According to PBE0, the Sc_Hf–W_Hf pair in Hf1 O4 Zr1 (No. 7) (an ordered alloy) (remark: some electrons of Sc_Hf–W_Hf(-4) may be the host's own) has a (4-/2-) defect level above the top of the valence band of 5.52 eV.

At the r²SCAN with HSE06 band edges level, Al_Sn in Ge1 O4 Sn1 (No. 65) (remark: further charges may be stable) shows a (1-/0) defect level above the top of the valence band of 1.06 eV and a (1-/0) defect level below the bottom of the conduction band of 1.91 eV.

At the HSE level, the Mg_B–N_B pair in h-BN (No. 194) shows a (1+/2+) defect level above the top of the valence band of 0.27 eV, a (1+/2+) defect level below the bottom of the conduction band of 5.28 eV, a (0/1+) defect level above the top of the valence band of 1.87 eV, a (0/1+) defect level below the bottom of the conduction band of 3.68 eV, a (1-/0) defect level above the top of the valence band of 3.49 eV and a (1-/0) defect level below the bottom of the conduction band of 2.06 eV.

According to HSE, Vac_Zn in Mg1 S4 Zn3 (No. 215) (remark: further charges may be stable) has a (2-/0) defect level above the top of the valence band of 1.25 eV and a (2-/0) defect level below the bottom of the conduction band of 2.32 eV.

According to r²SCAN+rVV10 with HSE06 band edges, H_i in Cu6 Nb1 Te8 V1 (No. 111) has a (0/1+) defect level above the top of the valence band of 0.49 eV, a (0/1+) defect level below the bottom of the conduction band of 0.86 eV, a (1-/0) defect level above the top of the valence band of 0.78 eV and a (1-/0) defect level below the bottom of the conduction band of 0.57 eV.

According to r²SCAN with HSE06 band edges, S_O in Ca4 O19 P6 (No. 2) (site 2i at 0.18 0.97 0.44) has a (1+/2+) defect level above the top of the valence band of 0.94 eV, a (1+/2+) defect level below the bottom of the conduction band of 6.50 eV, a (0/1+) defect level above the top of the valence band of 1.41 eV, a (0/1+) defect level below the bottom of the conduction band of 6.03 eV, a (2-/0) defect level above the top of the valence band of 4.61 eV and a (2-/0) defect level below the bottom of the conduction band of 2.82 eV.

At the r²SCAN+rVV10 with HSE06 band edges level, a vanadium atom occupying a magnesium lattice site in Mg4 S1 Te3 (No. 31) (site 2a at 0 0.83 0.45) shows a (0/1+) defect level above the top of the valence band of 1.40 eV, a (0/1+) defect level below the bottom of the conduction band of 1.94 eV, a (1-/0) defect level above the top of the valence band of 3.20 eV and a (1-/0) defect level below the bottom of the conduction band of 0.14 eV.

According to r²SCAN+rVV10 with HSE06 band edges, Al_i in pyrophyllite dehydroxylate (Al2Si4O11) has a (1-/0) defect level above the top of the valence band of 5.40 eV and a (1-/0) defect level below the bottom of the conduction band of 0.71 eV.

At the r²SCAN with HSE06 band edges level, O_i in double perovskite NaCa2IO6 shows a (2-/1-) defect level above the top of the valence band of 4.04 eV and a (2-/1-) defect level below the bottom of the conduction band of 0.85 eV.

At the HSE level, Sm_Sr in Ga2 O6 Sr3 (No. 139) (site 2a at 0 0 0) (remark: 4f levels left out) shows a (0/1+) defect level above the top of the valence band of 2.83 eV and a (0/1+) defect level below the bottom of the conduction band of 0.02 eV.

At the r²SCAN+rVV10 with HSE06 band edges level, Mg_Sc in In3 Sc3 Se8 Zr1 (No. 166) shows a (1-/0) defect level above the top of the valence band of 0.00 eV and a (1-/0) defect level below the bottom of the conduction band of 0.29 eV.

According to r²SCAN with HSE06 band edges, Cl_O in Ca2 O4 Pd1 (No. 55) (site 4g at 0.21 0.05 0) has a (0/1+) defect level above the top of the valence band of 1.48 eV, a (0/1+) defect level below the bottom of the conduction band of 0.96 eV, a (1-/0) defect level above the top of the valence band of 2.41 eV and a (1-/0) defect level below the bottom of the conduction band of 0.03 eV.

At the HSE level, N_Te in Cu1 In1 Mg1 Te3 (No. 8) (site 2a at 0.84 0 0.6) shows a (1-/0) defect level above the top of the valence band of 0.05 eV and a (1-/0) defect level below the bottom of the conduction band of 1.37 eV.

According to HSE, Vac_Sn in As22 Ba13 Si6 Sn8 (No. 121) has a (1+/2+) defect level above the top of the valence band of 0.25 eV, a (1+/2+) defect level below the bottom of the conduction band of 0.93 eV, a (0/1+) defect level above the top of the valence band of 0.25 eV, a (0/1+) defect level below the bottom of the conduction band of 0.93 eV, a (2-/0) defect level above the top of the valence band of 0.74 eV and a (2-/0) defect level below the bottom of the conduction band of 0.43 eV.

At the r²SCAN with HSE06 band edges level, Sn_In in Ga1 In1 O4 Zn1 (No. 63) shows a (0/1+) defect level above the top of the valence band of 2.72 eV and a (0/1+) defect level below the bottom of the conduction band of 0.02 eV.

According to HSE, Vac_Cd in As1 Cd1 P1 Sn1 (No. 24) has a (0/1+) defect level above the top of the valence band of 0.36 eV, a (0/1+) defect level below the bottom of the conduction band of 0.38 eV, a (2-/0) defect level above the top of the valence band of 0.37 eV and a (2-/0) defect level below the bottom of the conduction band of 0.38 eV.